Formula & Space group & Theory & Formation energy [eV/atom] \\
\hline
AuAgNi$_8$La$_4$Sb$_6$ & I$\bar{4}$2m & SevenNet-0 (machine-learned potential) & -0.63 \\
Al$_2$NiRu$_4$W & R$\bar{3}$m & r2SCAN+rVV10 & -0.36 \\